With a learned potential, we obtain for hexagonal SrBe<sub>3</sub>O<sub>4</sub> (P-62c) a MLIP-relaxed energy of the most stable alternative polymorph from a structure search relative to the MLIP-relaxed crystal of 69 meV per atom.